LAK ΔSCF on r2SCAN geometries predicts that an O atom (of a hydroxyl; neighbours Zn at 2.18 Å (which has 5 O), In at 2.24 Å (5 O), In at 2.25 Å (5 O); H at 0.986 Å; 0.99 Å from the defect) at interstitial H (charge +1; as a hydroxyl; nearest metals Zn at 2.3 Å, Zn at 2.3 Å, Zn at 2.6 Å, In at 2.6 Å and In at 2.8 Å) in a-InZnO (In:Zn = 1:1) (remark: a learned potential made the glass; without the cell's charged background, about 0.2 eV higher per unit of positive charge) has a core-level O 1s binding-energy shift (relative to its element's mean in the defect-free film) of 1.35 eV.
HSE06 ΔSCF on r2SCAN geometries predicts that an O atom (of a hydroxyl; neighbours Ga at 1.98 Å (which has 5 O), In at 2.29 Å (6 O); H at 0.966 Å; 0.97 Å from the defect) at interstitial H (charge -1; as a hydroxyl; nearest metals Ga at 2.4 Å, Ga at 2.4 Å, Ga at 2.5 Å, In at 2.6 Å and Ga at 2.8 Å) in amorphous In-Ga-Zn oxide (In:Ga:Zn = 1:4:1) (remark: a learned potential made the glass; metals trap two of the electrons, and in HSE06 such forms are almost never as stable as charge +1; includes a lasting rearrangement of the glass; without the cell's charged background, about 0.2 eV higher per unit of positive charge) has a core-level O 1s binding-energy shift (relative to its element's mean in the defect-free film) of 0.73 eV.